DFT results

At the PBE level, fluorite HfO2 shows a theoretical E_gap of 3.8 eV. When HfO2 (phase not stated) is measured, the band gap is 5.6 eV (approximate, gate dielectric). At the MACE-MPA-0 (machine-learned potential) level, NbTi2W3N6 (P3m1, #156) (at 10 GPa) shows an atomic volume of 10 A^3/atom. According to PBE, pyrite-type PtSb2 (Pa-3) has a mass per unit volume of 10.39 g/cc, a mean nearest-neighbour distance of 2.713 Å, a lattice parameter along the a axis of 6.546 Å and a mean distance between the platinum site and the 6 closest atoms of 2.713 Å. When PtSb2 (Pa-3) is measured, the density is 10.97 g/cm³ (geversite, X-ray density) and a = 6.43 Å (cubic). According to PET-MAD-S 1.6 (machine-learned potential), Zr6CN3 (R3, #146) (+2.25% uniaxial strain along [0001]) has an E_strain of 6.175 meV/atom and a σ_uniaxial (tensile > 0) of 6.056 GPa.